{"formula": "CuPd2Ca3", "sg": "Pnma, #62", "xc": "r2SCAN meta-GGA", "atomic volume [Å³/atom]": 23.5}
{"formula": "LuZn3N3", "sg": "P63/mmc", "xc": "r2SCAN meta-GGA", "computed electronic band gap [eV]": 0.77}
{"formula": "VTa11Ca8O38", "sg": "P2, #3", "case": "no spin", "xc": "r²SCANh", "atomic volume [Å³/atom]": 13.6}
{"formula": "magnesium metastannate", "sg": "R3c, #161", "xc": "G₀W₀@r²SCAN", "computed direct–fundamental quasiparticle gap difference (G₀W₀, electron–hole interaction neglected) [eV]": 0.12}
{"formula": "CaCN2", "sg": "R-3m", "xc": "the study of doping limits (r²SCAN, against HSE06's band edges)", "upper limit of the Fermi level under n-type doping, measured down from the CBM [eV]": -0.01, "lowest Fermi level attainable by p-type doping, referenced to the VBM [eV]": 0.97}
{"formula": "Li2CdTiO4", "sg": "P4122", "xc": "HSE06 hybrid DFT", "computed electronic band gap [eV]": 4.38}
{"formula": "Ga4GeSb2Te", "sg": "I-4, #82", "case": "(211) facet", "xc": "r²SCAN+rVV10", "specific surface energy [J/m²]": 0.78}
{"formula": "Ta18IrGe11", "sg": "C2", "case": "no spin", "xc": "r2SCAN meta-GGA", "computed electronic band gap [eV]": 0.00}
{"formula": "AlNi2Y2", "sg": "Immm, #71", "xc": "r2SCAN meta-GGA", "density ρ [g/cc]": 5.73, "energy relative to the most stable decomposition products [meV per atom]": -11, "cohesive energy E_c [eV atom⁻¹]": 4.75, "electronic density of states at the Fermi level N(E_F) [per eV per atom]": 0.58}
{"formula": "cerium diantimonide", "sg": "Cmce, #64", "xc": "r²SCAN+rVV10", "formation energy [eV atom⁻¹]": -0.95}
{"formula": "W4B3", "sg": "Pc, #7", "case": "(10-1) facet", "xc": "r2SCAN meta-GGA", "specific surface energy [J/m²]": 3.28}
{"formula": "Be3Nb3B", "sg": "Cmcm, #63", "xc": "r2SCAN meta-GGA", "bulk modulus [GPa]": 191}